Q: What does r2SCAN give for Sr3ZnIn2 in No. 123 (on the lattice of Sr3MgIn2)?
A: The avg. NN distance r_NN is 3.538 Å and the average of the 14 shortest interatomic distances from the Zn site is 3.745 Å.

Q: What does r2SCAN give for PbSi3C3Sn in No. 6 (on the lattice of GeSi3C3Sn)?
A: The avg. NN distance r_NN is 1.961 Å and the average of the 4 shortest interatomic distances from the Pb site is 2.460 Å.

Q: What does HSE06+D3 give for LaH2I in No. 164 (+1.8% shear strain between [11-20] and [0001])?
A: The avg. NN distance r_NN is 2.593 Å, the d_min(La–first shell) is 2.367 Å and the longest center-to-vertex distance in the La coordination polyhedron is 2.564 Å.

Q: What does HSE06 give for YGaCO in No. 166 (on the lattice of ScGaCO)?
A: The avg. NN distance r_NN is 2.008 Å and the average of the 6 shortest interatomic distances from the Y site is 2.300 Å.

Q: What does r2SCAN+D3(BJ) give for Hf2PtSe3STe2 in No. 8 (+3% biaxial strain in the (001) plane, other dimensions held)?
A: The avg. NN distance r_NN is 2.599 Å, the d_min(Te–first shell) is 2.688 Å and the longest center-to-vertex distance in the Te coordination polyhedron is 2.951 Å.

Task: estimate the r2SCAN+D3(BJ) result for AlGaSnI6 in No. 146 (+1% uniaxial strain along [1-100], other dimensions held).
Answer: avg. NN distance r_NN 2.629 Å, d_min(I–first shell) 2.559 Å and longest center-to-vertex distance in the I coordination polyhedron 2.668 Å

Q: What does PBEsol give for Ba3Ti2S6 in No. 139 (+1% biaxial strain in the (001) plane, other dimensions held)?
A: The avg. NN distance r_NN is 2.567 Å, the d_min(Ba–first shell) is 3.124 Å and the longest center-to-vertex distance in the Ba coordination polyhedron is 3.813 Å.

Task: estimate the r2SCAN result for zincblende zinc telluride (+4.5% shear strain between [001] and [110]).
Answer: avg. NN distance r_NN 2.628 Å, d_min(Zn–first shell) 2.628 Å and longest center-to-vertex distance in the Zn coordination polyhedron 2.667 Å

Task: estimate the r2SCAN result for Sc4TiVNi6 in No. 12 (on the lattice of Sc4TiVPd6).
Answer: avg. NN distance r_NN 2.563 Å and mean first-shell distance ⟨R⟩ for the Ni site 2.944 Å

Q: What does r2SCAN give for La2AuO2 in No. 139 (on the lattice of Y2AuO2)?
A: The avg. NN distance r_NN is 2.487 Å and the average of the 4 shortest interatomic distances from the La site is 2.300 Å.

Q: What does HSE06 give for rutile tin dioxide (+3.6% shear strain between [001] and [110])?
A: The avg. NN distance r_NN is 2.049 Å, the d_min(Sn–first shell) is 2.039 Å and the longest center-to-vertex distance in the Sn coordination polyhedron is 2.081 Å.

Task: estimate the r2SCAN+D3(BJ) result for Sn3S5Se in No. 157 (+1.5% biaxial strain in the (0001) plane, other dimensions held).
Answer: avg. NN distance r_NN 2.593 Å, d_min(Sn–first shell) 2.579 Å and longest center-to-vertex distance in the Sn coordination polyhedron 2.699 Å

Task: estimate the r2SCAN result for VGaO3 in No. 148 (on the lattice of VAlO3).
Answer: avg. NN distance r_NN 1.889 Å and average of the 6 shortest interatomic distances from the Ga site 1.959 Å

Task: estimate the r2SCAN result for Sc4As3Se in Cmmm (on the lattice of Sc4As3S).
Answer: avg. NN distance r_NN 2.688 Å and average of the 6 shortest interatomic distances from the Se site 2.744 Å

Task: estimate the r2SCAN result for Al2C in No. 164 (on the lattice of Al2B).
Answer: avg. NN distance r_NN 2.271 Å and average of the 3 shortest interatomic distances from the C site 1.829 Å

Q: What does HSE06 give for Cs3AgMoWO8 in No. 156 (on the lattice of Cs3NaMoWO8)?
A: The avg. NN distance r_NN is 2.094 Å and the average of the 6 shortest interatomic distances from the Ag site is 2.607 Å.

Q: What does PBEsol give for Li2BaMg2Ga2 in No. 166 (on the lattice of Li2BaMg2Si2)?
A: The avg. NN distance r_NN is 2.797 Å and the average of the 7 shortest interatomic distances from the Ga site is 2.786 Å.

Task: estimate the HSE06 result for Ga3BAs4 in No. 115 (on the lattice of Ga3BP4).
Answer: avg. NN distance r_NN 2.244 Å and average of the 4 shortest interatomic distances from the As site 2.273 Å

Q: What does r2SCAN give for D022 VPd3 in I4/mmm (+4.5% shear strain between [100] and [001])?
A: The avg. NN distance r_NN is 2.674 Å, the d_min(Pd–first shell) is 2.670 Å and the longest center-to-vertex distance in the Pd coordination polyhedron is 2.807 Å.

Task: estimate the PBEsol result for CsScO2 in No. 194 (on the lattice of CsLuO2).
Answer: avg. NN distance r_NN 2.441 Å and average of the 6 shortest interatomic distances from the Sc site 2.234 Å

Task: estimate the HSE06 result for Ca4PbTe5 in No. 139 (+5.4% shear strain between [100] and [001]).
Answer: avg. NN distance r_NN 3.192 Å, d_min(Ca–first shell) 3.181 Å and longest center-to-vertex distance in the Ca coordination polyhedron 3.226 Å

Q: What does rVV10 give for NOF in P212121 (at 3 GPa) (remark: doubtful: the cells may differ in a second way, such as a distortion that only some of them made, so their differences needn't come from the stated change)?
A: The avg. NN distance r_NN is 1.399 Å, the d_min(F–first shell) is 1.984 Å and the longest center-to-vertex distance in the F coordination polyhedron is 1.984 Å.

Q: What does r2SCAN+D3(BJ) give for Ti2ZrS4Se2 in P3m1 (+1% biaxial strain in the (0001) plane, other dimensions held)?
A: The avg. NN distance r_NN is 2.505 Å, the d_min(S–first shell) is 2.432 Å and the longest center-to-vertex distance in the S coordination polyhedron is 2.529 Å.

Task: estimate the r2SCAN result for MnCo2Zn4 in No. 166 (remark: doubtful: the cells may differ in a second way, such as a distortion that only some of them made, so their differences needn't come from the stated change).
Answer: avg. NN distance r_NN 2.490 Å, lattice parameter a 4.141 Å, length of lattice vector c 18.20 Å and mean first-shell distance ⟨R⟩ for the Zn site 2.640 Å

Task: estimate the HSE06 result for MgPb5SSe5 in P2/m (+4.5% biaxial strain in the (001) plane, other dimensions held).
Answer: avg. NN distance r_NN 2.933 Å, d_min(S–first shell) 2.869 Å and longest center-to-vertex distance in the S coordination polyhedron 3.164 Å

Q: What does r2SCAN+D3(BJ) give for ZrTiVS6 in No. 8 (on the lattice of ZrTiSnS6)?
A: The avg. NN distance r_NN is 2.407 Å and the average of the 6 shortest interatomic distances from the V site is 2.427 Å.

Task: estimate the r2SCAN result for ZrTi4C5 in I4/m (on the lattice of TaTi4C5).
Answer: avg. NN distance r_NN 2.129 Å and average of the 6 shortest interatomic distances from the Zr site 2.218 Å

Q: What does r2SCAN give for MgAuZn2Se4 in I-42m (+2.4% biaxial strain in the (001) plane, other dimensions held)?
A: The avg. NN distance r_NN is 2.518 Å, the d_min(Zn–first shell) is 2.487 Å and the longest center-to-vertex distance in the Zn coordination polyhedron is 2.487 Å.

Task: estimate the r2SCAN result for TiBiS2 in No. 187 (+5.4% shear strain between [11-20] and [0001]).
Answer: avg. NN distance r_NN 2.552 Å, d_min(Bi–first shell) 2.829 Å and longest center-to-vertex distance in the Bi coordination polyhedron 2.829 Å

Q: What does r2SCAN give for Ta2O5 (tantalum pentoxide) in No. 59 (+2% uniaxial strain along [001], other dimensions held)?
A: The avg. NN distance r_NN is 1.886 Å, the d_min(O–first shell) is 1.827 Å and the longest center-to-vertex distance in the O coordination polyhedron is 2.202 Å.

Q: What does r2SCAN give for Ta6AlSn in Pm-3 (on the lattice of Ta6AlGe)?
A: The avg. NN distance r_NN is 2.627 Å and the average of the 12 shortest interatomic distances from the Sn site is 2.895 Å.

Task: estimate the r2SCAN result for ordered In0.6Al0.4As0.8Sb0.2 in No. 160 (on the lattice of Ga3Al2As4Sb).
Answer: avg. NN distance r_NN 2.459 Å and average of the 4 shortest interatomic distances from the In site 2.559 Å